DFT results

formula; system; theory; shortest Ta-Mo distance [Å]; Bader charge of the Ta solute [e]; expansion normal to the boundary, relative to the clean one [Å]
Ta at the Σ13 (510)[001] symmetric tilt grain boundary in bcc Mo; substituting for Mo, 1.32 solute atoms per nm²; DFT (r2SCAN); 2.93; 0.69; 0.03